DFT results

r2SCAN+rVV10 run on amorphous SiO2 with 4.1 Si-CH3 per nm², band of the rock of CH3 bonded to Si (mixed with the motion of the slab's own bonds; the higher in wavenumber of 2 such; 11 modes per cell), cell covering 1.5 square nanometres (remark: such values missed their lab check in r2SCAN+rVV10; one small patch, and a learned potential made the glass; less sure, as it couples to atoms that were held) finished: ω_harm (intensity-weighted mean) = 816 cm⁻¹, harmonic frequency with H replaced by D = 709 cm⁻¹